Calculated properties

| compound | case | theory | remark | energy cost of removal at the easiest site found, with any ligands abstracted from the surface [eV] |
|---|---|---|---|---|
| initially bare Mo(110), after adsorbing 14.3 Cl per nm² | removal of one surface atom as MoCl3(g), 0.84 nm² cell | rev-vdW-DF2//r²SCAN+rVV10 | not checked against measurements; a rebuilt layer, which a real surface needn't reach; an upper bound | 1.21 |
| Br-adsorbed Cu(100) (θ = 1.0 Br/nm², initially adsorbate-free surface) | removal of one surface atom as CuBr(g), surface area of 1.01 nm² per cell | rev-vdW-DF2//r²SCAN+rVV10 | not checked against measurements; an upper bound | 3.93 |
| Si(110), with one H on each top Si atom, after replacing 2.4 H per nm² by Br | removal of one surface atom as SiBr(g), 1.25 nm² cell | HSE06//r²SCAN+rVV10 | not checked against measurements; an upper bound | 5.44 |
| initially bare bixbyite Y₂O₃(111) surface at an adsorbed HF coverage of 6.2 nm⁻² | removal of one surface atom as H2O(g), surface area of 1.94 nm² per cell | r²SCAN+rVV10 | not checked against measurements; a rebuilt layer, which a real surface needn't reach; an upper bound | 0.83 |
| initially bare GaN(101̄0) with 3.0 N per nm² removed and 3 Cl put in place of each | removal of one surface atom as GaCl3(g), surface area of 0.99 nm² per cell | HSE06//r²SCAN+rVV10 | not checked against measurements; a rebuilt layer, which a real surface needn't reach; an upper bound | 2.29 |
| HF/MgO(100) (11.4 molecules nm⁻² adsorbed on the clean surface) | removal of one surface atom as MgF2(g), surface area of 1.41 nm² per cell | r²SCAN+rVV10 | not checked against measurements; a rebuilt layer, which a real surface needn't reach; an upper bound | 5.67 |
| HF/InP(110) (6.1 molecules nm⁻² adsorbed on the clean surface) | removal of one surface atom as PF3(g), surface area of 1.47 nm² per cell | rev-vdW-DF2//r²SCAN+rVV10 | not checked against measurements; an upper bound | 1.73 |
| O-adsorbed Al(110) (θ = 1.1 O/nm², initially adsorbate-free surface) | removal of one surface atom as AlO(g), surface area of 0.90 nm² per cell | rev-vdW-DF2//r²SCAN+rVV10 | not checked against measurements; an upper bound | 4.90 |
| Si₀.₅Ge₀.₅(100)-(2×1) surface with one H on each dimer atom, after I has replaced 6.5 H per nm² | removal of one surface atom as GeI4(g), surface area of 1.23 nm² per cell | r²SCAN+rVV10 | not checked against measurements; an upper bound; one random arrangement of the alloy | 6.20 |
| S adsorbed on clean RuAl(110), coverage 4.0 nm⁻² | removal of one surface atom as Ru(g), surface area of 1.00 nm² per cell | RPBE//r²SCAN+rVV10 | not checked against measurements; an upper bound; r2SCAN+rVV10's magnetism here may be an artefact | 7.14 |
| initially bare wurtzite ZnO(10-10), after replacing 0.7 O per nm² by 2 F each | removal of one surface atom as ZnF2(g), 1.34 nm² cell | rev-vdW-DF2//r²SCAN+rVV10 | not checked against measurements; an upper bound | 3.58 |
| AlN(0001), with NH2 on three in four of the top Al atoms and NH3 on the rest, after adsorbing 6.0 HF per nm² | removal of one surface atom as AlF3(g), 1.00 nm² cell | HSE06//r²SCAN+rVV10 | not checked against measurements; an upper bound; the polar slab has an unscreened field | 7.55 |
| F adsorbed on clean TiN(100), coverage 16.8 nm⁻² | removal of one surface atom as TiF(g), surface area of 0.71 nm² per cell | rev-vdW-DF2//r²SCAN+rVV10 | not checked against measurements; a rebuilt layer, which a real surface needn't reach; an upper bound; the slab may be too thin | 7.76 |
| amorphous HfO₂ with 6.7 Br per nm² put in place of OH, relative to a starting surface with 6.7 OH per nm² | removal of one surface atom as HfBr4(g), surface area of 1.20 nm² per cell | r²SCAN+rVV10 | not checked against measurements; a rebuilt layer, which a real surface needn't reach; an upper bound; one patch of a glass that a learned potential made | 3.96 |
| HCl-adsorbed a-InGaZnO₄ (6.0 HCl/nm², initially bare surface) | removal of one surface atom as GaCl3(g), surface area of 1.16 nm² per cell | HSE06//r²SCAN+rVV10 | not checked against measurements; a rebuilt layer, which a real surface needn't reach; an upper bound; one patch of a glass that a learned potential made | 2.55 |
| α-quartz SiO₂(0001) slab with 7.0 HF adsorbed per nm² of its initially bare, Si–O–Si-bridged face | removal of one surface atom as H2O(g), surface area of 1.44 nm² per cell | HSE06//r²SCAN+rVV10 | not checked against measurements; a rebuilt layer, which a real surface needn't reach; an upper bound | 0.02 |
| rearranged form of amorphous Al2O3 with F, after replacing 0.9 O per nm² by 2 F each | removal of one surface atom as AlF3(g), 1.11 nm² cell | r²SCAN+rVV10 | not checked against measurements; an upper bound; one patch of a glass that a learned potential made | 4.04 |
| restructured clean β-Ga₂O₃(010) after a surface hydrogen uptake of 14.6 atoms nm⁻² | removal of one surface atom as H2O(g), surface area of 1.37 nm² per cell | r²SCAN+rVV10 | not checked against measurements; a rebuilt layer, which a real surface needn't reach; an upper bound | 0.64 |
| initially bare rutile TiO2(110), after replacing 3.5 O per nm² by 2 Br each | removal of one surface atom as TiBr4(g), 1.15 nm² cell | RPBE//r²SCAN+rVV10 | not checked against measurements; an upper bound; sensitive to the slab's thickness | -1.35 |
| initially bare bixbyite In₂O₃(111) surface at an adsorbed HF coverage of 3.4 nm⁻² | removal of one surface atom as H2O(g), surface area of 1.78 nm² per cell | r²SCAN+rVV10 | not checked against measurements; a rebuilt layer, which a real surface needn't reach; an upper bound | 1.35 |
| 4H-SiC(0001), with one H on each top Si atom | removal of one surface atom as SiH(g), surface area of 0.98 nm² per cell | r²SCAN+rVV10 | not checked against measurements; an upper bound; on the hexagonally stacked one of this polytype's two terraces | 9.99 |
| initially bare cubic TaN(100), after replacing 2.6 N per nm² by O | removal of one surface atom as NO(g), surface area of 0.77 nm² per cell | r²SCAN+rVV10 | not checked against measurements; a rebuilt layer, which a real surface needn't reach; an upper bound; r2SCAN+rVV10's magnetism here may be an artefact; the starting surface has a lower form | 7.77 |
| HBr-dosed m-ZrO₂(1̄11), initially clean, at an uptake of 1.5 HBr nm⁻² | removal of one surface atom as H2O(g), surface area of 1.33 nm² per cell | HSE06//r²SCAN+rVV10 | not checked against measurements; an upper bound | 2.40 |
| Br-adsorbed Ag(100) (θ = 12.0 Br/nm², initially adsorbate-free surface) | removal of one surface atom as AgBr(g), surface area of 1.33 nm² per cell | r²SCAN+rVV10 | not checked against measurements; a rebuilt layer, which a real surface needn't reach; an upper bound | 2.56 |
| NH₂/NH-terminated a-Si₃N₄ with 5.2 HCl/nm² adsorbed (rearranged structure) | removal of one surface atom as NH3(g), surface area of 1.16 nm² per cell | rev-vdW-DF2//r²SCAN+rVV10 | not checked against measurements; a rebuilt layer, which a real surface needn't reach; an upper bound; one patch of a glass that a learned potential made | 1.30 |